Computed values

At the PBEsol+DMFT level, CsNaMoCl6 in P312 (+2.4% biaxial strain in the (0001) plane, other dimensions held) shows a max. long-lived d moment (PM state) of 1.863 μB and a maximum equal-time d-shell moment of 2.254 μB.

According to DFT-HSE06, Ca3SeC3 in P-6m2 (+1% (0001) biaxial strain) has a calculated smallest direct gap of 2.753 eV, a strain-induced change in total energy of 1.870 meV/atom and a mean in-plane stress σ∥ (positive = tensile) of 1.632 GPa.